First-principles data

single Gd adatom on the Ag(111) surface by r²SCAN+rVV10 -> distance to the nearest Ag atom (at the easiest hop's saddle) 2.78 Å, height above the clean surface's outermost atom (at the easiest hop's saddle) 2.17 Å, Bader charge (at the easiest hop's saddle) 1.23 e, magnitude of its Hirshfeld spin moment (at the easiest hop's saddle) 7.76 μB